Calculated properties

Ac2MnO5 (Pnma), temperature: 300, mass of: Mn, mass: 192.2 | Boltzmann equation in r2SCAN, with Mn's mass set to 192.2 (remark: without scattering by spins) | κL along b at 300 K (r2SCAN, phonon BTE, modified mass for one element): 2.43 W m-1 K-1 | κL along c at 300 K (r2SCAN BTE, mass of one atomic species changed): 1.27 W m-1 K-1
copper metavanadate (#2) | Meep, on r2SCAN+U with the gap of HSE06 | extinction ratio of the wire-grid polariser at a wavelength of 193 nm: 42.9 dB
Pd₃CuGa₄ (#146) | DFT-r2SCAN | G: 56 GPa | E-modulus: 149 GPa
Zr₅BSb₃ (#193) | r2SCAN, for the best-conducting or the mean polarisation (remark: above a zero of ε1 at 0.26 eV that is too damped to count) | lowest plasmon excitation energy (polarization-averaged or polarized along the best-conducting direction): 17.53 eV